Computed values

compound  case  theory  remark  shortest bond from adsorbate Ni to surface Ni [Å]  minimum adsorbate–surface C–Ni distance [Å]  minimum adsorbate–surface O–Ni distance [Å]  max. Ni-C bond length (adsorbate) [Å]  max. C-O bond length (adsorbate) [Å]
Ni(CO)4 adsorbed on Si-terminated NiSi2(111) precovered with 15.6 Ni per nm²  surface cell area 1.15 nm²  rev-vdW-DF2  an adsorbed state may be short-lived; it may split as it lands  2.58  1.84  2.08  1.94  1.21